[r2SCAN] Mn3VCr3Ru in Pmmm, orthorhombic (remark: doubtful: the cell and its end members may not have kept one structure): mixing energy relative to V4Cr3Ru and Mn4Cr3Ru in the Pmmm structure = -7.637 meV atom⁻¹